When the nucleophilic cleavage by F⁻ of the Si–N bond in the Si(NH₂)₃-NH₂ cluster model of Si3N4 in aqueous media (4 extra explicit H2O, [etchant] = 1 M, associative pathway) is calculated with r2SCAN-D4/SMD//B3LYP-D4 (remark: this method missed its lab check; ωB97M-V's Si-N barriers are far below those from measured etch rates), the overall free-energy barrier ΔG‡ (25 °C, largest climb from the reactants or any earlier minimum) is 47.1 kJ/mol and the log10 of the pseudo-first-order Eyring rate constant per bond in s⁻¹ at 25 °C and 1 mol/L etchant is 4.5.
When the oxygen self-interstitial paired with hydrogen at an interstitial site in monoclinic HfO₂ (total magnetization (μB): 0 for q = +1, 1 for q = 0, metastable minimum for q = 0) is calculated with DD-r2SCAN (remark: one charge is never the lowest (negative U)), the generalised configuration coordinate offset ΔQ between the +1 and 0 charge states is 4.52 amu^½ Å and the maximum displacement of any atom between the q = +1 and q = 0 geometries is 0.46 Å.
We ran r2SCAN meta-GGA on interstitial C in zinc-blende GaP (F-43m) (in the lowest form on its migration path) (remark: not checked against measurements) and found that its relaxation volume for q = +2, EF at the VBM is 15.3 Å^3 and its V_rel (q = +2, EF = CBM) is 9.1 Å^3.
We ran HSE06 hybrid DFT on silicon on the nitrogen site paired with carbon on the nitrogen site in β-Si₃N₄ (P6₃/m) (charge +1, spin 1/2, on the N site with 3 Si at a mean 1.73 Å and the N site with 3 Si at a mean 1.73 Å, about C1 symmetry, nucleus: N with 3 Si at 1.69 to 1.75 Å, 3.04 Å from the atom with the most spin) (remark: this charge is never the stable one) and found that its site-projected net spin of p character (PAW sphere) is 0.064 electrons.